First-principles data

We ran HSE06 ΔSCF on r2SCAN+rVV10 geometries on a surface Ti atom (bonded to 6 O; 1.5 Å below the adsorbate-free surface's top heavy atom) beside intact adsorbed trisilylamine on hydroxylated (001) surface of anatase TiO<sub>2</sub> with 4.7 terminal OH groups per nm² (at a coverage of 0.78/nm²) (remark: its lab check passed, but had no case like this; the real surface's full reconstruction is left out; its calibration, in a metal, may not carry over; less sure, as electrons probably drifted into a level that the hole pulls down; less sure for a transition metal in a compound) and found that its core-level Ti 2p3/2 binding energy (from the vacuum level of the adsorbate-free surface, calibrated to one measured line) is 463.61 eV.
We ran r2SCAN ΔSCF on r2SCAN+rVV10 geometries on a surface Ti atom (bonded to 8 Si, and to Cl of the adsorbate; 0.1 Å above the adsorbate-free surface's top heavy atom) beside reacted SiH3Cl (split into SiH3 (on Si and Ti) and Cl (on Ti)) on bare C54-TiSi2(001) (coverage 0.64 per nm²) (remark: its lab check passed, but had no case like this; the thin slab distorts; the surface is metastable, as it has a lower form; its calibration, in a metal, may not carry over; other products may be lower) and found that its core-level Ti 2p3/2 binding energy (from the Fermi level, calibrated to one measured line) is 454.19 eV.